Calculated properties

Calculations on NaCaSb (F4̄3m, #216) with MS2 yield an energy at which optical absorption first reaches 10 per micrometre of 2.308 eV, a reflectivity at 589 nm of 29.38 %, a 589 nm refractive index of 3.364, a k at 589 nm of 0.091, a 193 nm refractive index of 0.999 and a k at 193 nm of 1.339.